With LAK on r2SCAN geometries, we obtain for an In atom (bonded to 5 O; 3.38 Å from the defect) at an O vacancy holding one H (charge -1; as H on metal; the missing O was bonded to 2 In and 1 Zn; nearest metals In at 1.8 Å, In at 1.8 Å, Zn at 2.0 Å, Ga at 3.0 Å and Ga at 3.4 Å) in a-InGaZnO<sub>4</sub> (cooling rate 3 K/ps) (remark: such values missed their lab check, which had only other elements; a learned potential made the glass; metals trap two of the electrons, and in HSE06 such forms are almost never as stable as charge +1) an indium-115 quadrupolar coupling C_Q of -393 MHz.